compound  method  remark  segregation energy relative to the same defect in bulk IrAl (negative = favourable) [eV]
diffusion of the pair of substitutional Ag and a vacancy on Al sites along the Σ5 (310)[001] symmetric tilt grain boundary in CsCl-type IrAl  r2SCAN  not checked against measurements  -0.48